Calculated properties

crystal  space group  case  method  result
FeCoPtNi  Pmmm, No. 47  -  PET-OMat-S (machine-learned potential)  lowest optical phonon at the zone centre (negative if imaginary) 129.6 cm⁻¹
WS2  -  sheet, on the lattice of WSe2  Stillinger-Weber (force field)  lowest optical phonon at the zone centre (negative if imaginary) 274.5 cm⁻¹
CuO (cupric oxide)  P4₂/mmc, No. 131  +1.5% biaxial strain in the (001) plane  PBE  lowest optical phonon at the zone centre (negative if imaginary) 176.5 cm⁻¹
In₂NAs  P3m1, No. 156  -  PBE  lowest optical phonon at the zone centre (negative if imaginary) 32.00 cm⁻¹
CuAl  P6̄m2, No. 187  -  r2SCAN  lowest optical phonon at the zone centre (negative if imaginary) 182.5 cm⁻¹
Ru₃Cu  Pmm2, No. 25  -  PET-OMAD-S (machine-learned potential)  lowest optical phonon at the zone centre (negative if imaginary) 117.2 cm⁻¹
NiAs-type manganese selenide  P6₃/mmc, No. 194  +2% biaxial strain in the (0001) plane, other dimensions held  LDA  lowest optical phonon at the zone centre (negative if imaginary) 95.50 cm⁻¹
Si3C  P-4m2  +3.6% biaxial strain in the (001) plane  Tersoff (force field)  lowest optical phonon at the zone centre (negative if imaginary) 331.6 cm⁻¹
Al2TaVO8  Cm  -  PET-OMat-S (machine-learned potential)  lowest optical phonon at the zone centre (negative if imaginary) 76.85 cm⁻¹
Ba₂HgZnO₄  P4/mmm, No. 123  -2% biaxial strain in the (001) plane  PBE  lowest optical phonon at the zone centre (negative if imaginary) 54.29 cm⁻¹
Sr₂NCl (strontium nitride chloride)  R3̄m, No. 166  -2% biaxial strain in the (0001) plane  PBEsol  lowest optical phonon at the zone centre (negative if imaginary) 112.2 cm⁻¹; mean electronic relative permittivity 4.866; long-wavelength refractive index (mean over directions) 2.206
PdNiSi  F-43m  -  PBE  lowest optical phonon at the zone centre (negative if imaginary) 195.4 cm⁻¹
cubic perovskite magnesium titanate  -  -  WC  lowest optical phonon at the zone centre (negative if imaginary) -247.7 cm⁻¹
CuPt-ordered In₂PAs  -  +0.5% uniaxial strain along [0001]  GFN1-xTB (tight binding)  lowest optical phonon at the zone centre (negative if imaginary) 29.65 cm⁻¹
3R-molybdenum disulfide  R3m, No. 160  -  optB88-vdW  lowest optical phonon at the zone centre (negative if imaginary) 275.9 cm⁻¹
SiC (silicon carbide)  P6̄m2, No. 187  +2% uniaxial strain along [1-100]  rev-vdW-DF2  lowest optical phonon at the zone centre (negative if imaginary) 60.36 cm⁻¹
ZrSiS  P4/nmm  -0.8% biaxial strain in the (110) plane  PET-MAD-S 1.6 (machine-learned potential)  lowest optical phonon at the zone centre (negative if imaginary) 134.3 cm⁻¹
vacancy-ordered double perovskite Cs2TeCl6  Fm-3m  +1% biaxial strain in the (001) plane  PBEsol  lowest optical phonon at the zone centre (negative if imaginary) 39.20 cm⁻¹; mean electronic relative permittivity 3.362; long-wavelength refractive index (mean over directions) 1.834; birefringence (extraordinary less ordinary index) 0.001
hexagonal WC  P-6m2  -4.5% biaxial strain in the (0001) plane  PBE  lowest optical phonon at the zone centre (negative if imaginary) 613.9 cm⁻¹
GeSi₂  P3m1, No. 156  -0.8% biaxial strain in the (11-20) plane  Tersoff (force field)  lowest optical phonon at the zone centre (negative if imaginary) 105.2 cm⁻¹
YSc₂Al₂N₅  Imm2, No. 44  -  PET-MAD-S 1.6+D3(BJ) (machine-learned potential)  lowest optical phonon at the zone centre (negative if imaginary) -189.2 cm⁻¹
ZrTiSi₂  Pmmm, No. 47  -  PBEsol  lowest optical phonon at the zone centre (negative if imaginary) 61.12 cm⁻¹
WMoSe₃Te  P3m1, No. 156  +1.6% biaxial strain in the (0001) plane  rev-vdW-DF2  lowest optical phonon at the zone centre (negative if imaginary) 24.40 cm⁻¹
Al₃GaN₄  Pm3̄m, No. 221  at 16 GPa  PET-OMat-S (machine-learned potential)  lowest optical phonon at the zone centre (negative if imaginary) 228.2 cm⁻¹